r²SCAN gives hexagonal Al₂Sc (space group P6/mmm) a density of 3.008 g/cm³, a mean distance to the nearest neighbour of 2.724 Å, a lattice constant a of 4.458 Å, a lattice constant c of 3.172 Å and a mean distance from the Al site to its 3 nearest neighbours of 2.574 Å. In experiments on Al2Sc (Fd-3m), the density is 3.017 g/cm³ (X-ray density).
r²SCAN predicts that tetragonal PtHf (space group P4/nmm) has a density of 16.42 g/cm³, a mean distance to the nearest neighbour of 2.720 Å, a lattice constant a of 3.564 Å, a lattice constant c of 5.946 Å and a mean distance from the Pt site to its 14 nearest neighbours of 3.110 Å.
r2SCAN+rVV10 gives tetragonal GaCr₄ (space group I4/m) a density of states within about 0.2 eV of the Fermi level of 0.676 states/eV per atom.
r²SCAN predicts that Cd2Sn2S3Se (space group Cm) has a shear modulus (Hill average) of 24.34 GPa, a Young's modulus (Hill average) of 63.03 GPa, a Poisson's ratio (Hill average) of 0.295, a longitudinal speed of sound in a polycrystal of 3.829 km/s, a transverse speed of sound in a polycrystal of 2.066 km/s and an elastic Debye temperature of 240.7 K.
Tersoff (force field) predicts that rhombohedral Ge₇Si₃ (space group R3m) ((112̄0) plane strained biaxially by +0.8%) (remark: without LO-TO splitting) has a highest zone-center phonon of 489 cm⁻¹.
GGA-PBEsol predicts that HfNbSn (space group Fmm2) (remark: doubtful: it relaxed to a cell whose proportions differ from the given one's by over 8%) has a density of states within about 0.4 eV of the Fermi level of 0.798 states/eV per atom, a highest zone-centre vibration of the computed cell of 206.0 cm⁻¹ and an energy of mixing from Nb2Sn and Hf2Sn in the I4/mmm structure of 10.69 meV/atom.
optB88-vdW predicts that Pb3MgS3Se (space group R3m) has a volume of 25.2 Å³ per atom.
r²SCAN gives Au3In4 (space group R-3m) a formation energy of -0.21 eV per atom.
PET-OMAD-S+D3(BJ) (machine-learned potential) gives trigonal Mg₂SeCl₂ (space group P3̄m1) a formation energy of -1.70 eV per atom.
GGA-PBEsol gives monoclinic Ga₂HgS₂Se₂ (space group C2) a volume of 23.7 Å³ per atom.
SCAN+rVV10 gives tetragonal Ag₃LiY₂Ba₂ (space group I4mm) (remark: doubtful: the cell isn't fully relaxed) a volume of 28.1 Å³ per atom.
GGA-PBEsol predicts that monoclinic Hg₂PbS₃ (space group Cc) (remark: doubtful: the cell's symmetry or starting geometry may have kept it from a lower structure) has a formation energy of -0.23 eV per atom.